Computed values

Compound & Space group & System & Method & Remark & Result \\
\hline
O3 Pr1 Sc1 & Pnma & - & r2SCAN & - & nearest neighbours (Sc–O) 2.09 Å; nearest neighbours (Pr–O) 2.37 Å \\
Ba2 O6 Pt1 Zr1 & Fm$\bar{3}$m & conduction electrons & r2SCAN + spin-orbit coupling & - & Seebeck coefficient at 600 K (doping 1e+18 per cm³) -691 μV/K; Seebeck coefficient at 600 K (doping 1e+19 per cm³) -492 μV/K; Seebeck coefficient at 600 K (doping 1e+20 per cm³) -294 μV/K; Seebeck coefficient at 600 K (doping 1e+21 per cm³) -103 μV/K \\
La1 O12 Y7 & C2/c & - & r2SCAN & - & strongest infrared line 354 cm-1; strongest infrared line's intensity 2541 km/mol; total infrared intensity 16986 km/mol; highest polar longitudinal frequency 614 cm-1 \\
Cl3 Nb1 Se1 & P2/c & conduction electrons & r2SCAN + spin-orbit coupling & The undoped crystal's own electrons and holes change the coefficient by 10 μV/K or more up to 10¹⁹ per cm³ at 900 K, and the second set's often at heavier doping and lower temperature too. Those values hang on the gap, and on giving electrons and holes the same relaxation time. r2SCAN usually makes a gap too narrow. HSE06 gives these bands a gap of 1.81 eV & Seebeck coefficient at 900 K (doping 1e+18 per cm³) -374 μV/K; Seebeck coefficient at 900 K (doping 1e+19 per cm³) -518 μV/K; Seebeck coefficient at 900 K (doping 1e+20 per cm³) -330 μV/K; Seebeck coefficient at 900 K (doping 1e+21 per cm³) -136 μV/K \\
Sr6BiAl(BO3)6 & R-3 & at 600 K & r2SCAN & - & lattice thermal conductivity 1.1 W/(m K); isotopically pure lattice thermal conductivity 1.1 W/(m K); lattice thermal conductivity in 100 nm grains 1.1 W/(m K); lattice thermal diffusivity 0.38 mm²/s; isochoric heat capacity 2.90 MJ/(m³ K); heat capacity weighted anharmonic linewidth percent of frequency 6.9 \\
Ca3 Ge4 Pd4 & Immm & at 300 K & r2SCAN & - & cubic forces at classical thermal displacements percent of harmonic 25; four phonon percent of heat carrying phonons scattering 10; tunnelling percent of conductivity 8 \\
Ru1 Te2 Zr6 & P$\bar{6}$2m & - & r2SCAN & - & highest mode slope 3.0 cm-1/GPa; highest mode Gruneisen parameter 1.64; least Gruneisen parameter of modes from 50 cm-1 0.9; bulk modulus 122 GPa \\
Ca3 Si4 Sr5 & Pm & - & r2SCAN & without LO-TO splitting & highest zone-center phonon 247 cm-1 \\
KPt2Se3 & R-3m & holes & r2SCAN + spin-orbit coupling & The undoped crystal's own electrons and holes change the coefficient by 10 μV/K or more up to 10¹⁹ per cm³ at 900 K, and the second set's often at heavier doping and lower temperature too. Those values, of which some even have their sign reversed, hang on the gap, and on giving electrons and holes the same relaxation time. r2SCAN usually makes a gap too narrow. HSE06 gives these bands a gap of 1.44 eV & highest power factor over relaxation time (300 K) 12 ×10¹⁰ W/(m K² s); highest power factor over relaxation time (600 K) 22 ×10¹⁰ W/(m K² s); highest power factor over relaxation time (900 K) 27 ×10¹⁰ W/(m K² s) \\
F6 O1 Sr4 & P4$_{2}$/nmc & - & r2SCAN & - & vibrational free energy (50 K) 40 meV/atom; vibrational free energy (100 K) 38 meV/atom; vibrational free energy (200 K) 24 meV/atom; vibrational free energy (298 K) 0.0 meV/atom; vibrational free energy (600 K) -115 meV/atom; vibrational free energy (1000 K) -327 meV/atom \\
Ba4 Sb4 Ti1 & P4$_{2}$/nmc & - & r2SCAN+rVV10 & - & mean on site force constant (Ba) 50 N/m; mean on site force constant (Ti) 165 N/m; mean on site force constant (Sb) 76 N/m \\
Ba1 C2 Ni1 & Amm2 & - & r2SCAN & - & elastic constant (C11) 157 GPa; elastic constant (C12) 44.9 GPa; elastic constant (C13) 53.6 GPa; elastic constant (C22) 214 GPa; elastic constant (C23) 61.0 GPa; elastic constant (C33) 174 GPa \\
chalcopyrite ZnSnP2 & I-42d & - & r2SCAN & - & largest longitudinal e 0.03 C/m²; largest longitudinal d 0.2 pC/N; largest shear d 0.5 pC/N; size of hydrostatic d 0.0 pC/N; largest longitudinal g 2.0 mV m/N; largest thickness coupling k2 0.0 % \\
B2 Ba1 O5 Zn1 & C2 & - & r2SCAN & - & mean phonon frequency (Ba) 98 cm-1; mean phonon frequency (Zn) 186 cm-1; mean phonon frequency (B) 899 cm-1; mean phonon frequency (O) 494 cm-1 \\
Ca3 Mo2 O7 & Cc & at 300 K & r2SCAN+U & - & frequency below which heat is carried (50%) 71 cm-1; frequency below which heat is carried (90%) 196 cm-1 \\
Bi1 I1 Te1 & P3m1 & - & r2SCAN + spin-orbit coupling & The undoped crystal's own electrons and holes change the coefficient by 10 μV/K or more up to 10¹⁹ per cm³ at 600 K and up to 10¹⁹ at 900 K, and the second set's often at heavier doping and lower temperature too. Those values, of which some even have their sign reversed, hang on the gap, and on giving electrons and holes the same relaxation time. r2SCAN usually makes a gap too narrow. HSE06 gives these bands a gap of 0.44 eV & undoped Seebeck coefficient (300 K) -116 μV/K; undoped Seebeck coefficient (600 K) -80 μV/K; undoped Seebeck coefficient (900 K) -64 μV/K \\